Simulation summary

## Au2Ga5 [C2/c], (001) surface, 12.3 Å film
PBEsol+D3(BJ) results
DOS within ~0.2 eV of E_F: 0.317 states/eV per atom

## IrO4Ru [Cmmm, no. 65], neutral vacant O site (Va_O) (next to 2 Ir and 1 Ru), 24-atom cell, μ_i = μ_i(pure element)
DFT-PBEsol results
formation enthalpy: 3.67 eV

## AuPdSbSn [P3m1, no. 156]
DFT-PBEsol results
heat of formation: -0.33 eV/atom

## (1 1 0)-oriented InSb-IV surface [Cmcm, no. 63], 13.0 Å thick film
DFT-PBEsol results
average nearest-neighbor distance ⟨d_NN⟩: 2.952 Å
slab thickness between the outermost nuclei: 12.26 Å
minimum interatomic distance: 2.902 Å

## CoNbP [P31m, no. 157], neutral vacant Co site (Va_Co), 27-atom cell, μ_i = μ_i(pure element)
r²SCAN+rVV10 results
formation enthalpy: 1.13 eV

## CaGePRh2 [I4mm, no. 107]
DFT-PBEsol results
volume per atom: 16.4 Å3/atom

## Ag5Cu [P-3m1, no. 164], substitutional Mn on the Cu site (Mn_Cu), sublattice concentration 1/4
TM results
DOS within ~0.4 eV of E_F: 0.316 states/eV per atom
DOS spin polarization near E_F: -17.66 %
cell spin magnetic moment: 4.453 μB
maximum atom-resolved spin moment: 4.103 μB

## (1 0 0)-oriented Cs4O4Ru surface [I4/m, no. 87], 12.8 Å thick film
HISS results
remark: not the ground state
maximum atom-resolved spin moment: 1.230 μB

## FeGaMnRu [R3m, no. 160], neutral Fe-on-Ga antisite (Fe_Ga), 32-atom cell, μ_i = μ_i(pure element)
BEEF-vdW results
remark: doubtful: it includes the strain energy of another functional's geometry
formation enthalpy: 1.19 eV

## (0001)-oriented hexagonal NbSi2 surface, 6.6 Å thick film
DFT-r2SCAN results
surface energy per unit area: 2.39 J/m^2

## HfTe2 [P-3m1, no. 164], neutral vacant Hf site (Va_Hf), 27-atom supercell at -2.4% (0001) epitaxial strain
optB88-vdW results
remark: doubtful
DOS within ~0.4 eV of E_F: 0.401 states/eV per atom

## CaPdY2 [P4/mmm, no. 123]
TM results
remark: doubtful
average v_F: 3.248 10⁵ m/s

## Al2Au4CaSc [R-3m, no. 166], neutral Sc-on-Ca antisite (Sc_Ca), periodic cell with 32 atoms
DFT-r2SCAN results
DOS within ~0.4 eV of E_F: 0.388 states/eV per atom

## Mg3S4Se2Zn3 [Cm, no. 8], substitutional Sb on the Se site (Sb_Se) (next to 2 Mg and 2 Zn), sublattice concentration 1/6
evGW0@r²SCAN results
computed largest gap near E_F: 1.626 eV
computed energy separation between the highest filled and lowest empty states: 1.626 eV

## Bi2Cd [I4122, no. 98], substitutional Ag on the Cd site (Ag_Cd), sublattice concentration 1/8
DFT-HSE06 results
substitution energy E_sub: 0.80 eV

## (1 1 0)-oriented BRu surface [I41md, no. 109], 5.0 Å thick film
optPBE-vdW results
vacuum work function: 4.87 eV

## Al10Ga13N25Pb2 [P1, no. 1], dopants on nearby sites
PBEsol+D3 results
remark: doubtful: it includes the strain energy of another functional's geometry
binding energy E_b of the defect pair (negative for attraction): -0.335 eV

## Zr2MoAu [P4/mmm], (110) surface, 9.6 Å film
HSE03+SOC results
DOS within ~0.2 eV of E_F: 0.685 states/eV per atom

## Ag2Rb2SeTe [P-6m2, no. 187], substitutional Pt on the Ag site (Pt_Ag) (next to 3 Te), sublattice concentration 1/8
DFT-r2SCAN results
remark: doubtful: the moment doesn't fit the electron count, so bands are partly filled on this k-mesh
cell spin magnetic moment: 0.556 μB
maximum atom-resolved spin moment: 0.182 μB

## (0 0 1)-oriented GaTi surface [I41/amd, no. 141], 4.8 Å thick film
DFT-r2SCAN results
vacuum work function: 4.01 eV

## Nb2Pd [Fmmm, no. 69]
PBEsol+DMFT results
largest screened d-shell local moment in the paramagnetic phase: 0.098 μB
max. d-shell μ_inst: 1.743 μB
quasiparticle mass enhancement factor m*/m_b: 1.107

## MoS3SeTa [Pmc21, no. 26], sheet, 2L
rVV10 results
remark: doubtful
vacuum work function: 6.07 eV

## CSi6 [R3m, no. 160], neutral vacant Si site (Va_Si) (site 10 of 12), periodic cell with 42 atoms
DFT-r2SCAN results
DOS within ~0.4 eV of E_F: 0.178 states/eV per atom

## Ga2Ir2La [I4/mmm, no. 139]
DFT-PBEsol results
DOS within ~0.4 eV of E_F: 0.470 states/eV per atom

## Nb3MoCo3 [P6mm]
DFT (LDA) results
volume per atom: 13.6 Å3/atom

## (0 0 1)-oriented Cd2Hg surface [I4/mmm, no. 139], 17.3 Å thick film
r²SCAN+rVV10 results
vacuum work function: 3.83 eV

## (0 1 0)-oriented Ag7Au2Ga2 surface [C2/m, no. 12], 4.0 Å thick film
vdW-DF-C09 results
vacuum work function: 4.19 eV

## AgBa2Ga6Hg3 [P-6m2, no. 187]
DFT-PBEsol results
DOS within ~0.4 eV of E_F: 0.363 states/eV per atom
highest zone-center phonon frequency of the computed cell: 184.6 cm^-1

## (1 0 0)-oriented Ag2GeMgS4 surface [I-4, no. 82], 11.3 Å thick film
HISS results
computed VBM–CBM gap: 2.82 eV

## AgFPoRa [P4/nmm, no. 129]
DFT-PBEsol results
volume per atom: 26.3 Å3/atom

## Rb2K2BeAs2 [R-3m], (11-20) surface, 14.2 Å film
rVV10 results
ionization potential (IP): 2.82 eV

## ferroelectric LiNbO3 [R3c], Zn substituting for Nb, 1 in 8
r²SCAN-L results
computed largest gap near E_F: 2.322 eV
computed energy separation between the highest filled and lowest empty states: 0.340 eV
expt.: undoped LiNbO3 (R3c): band gap 4.0 eV (approximate value)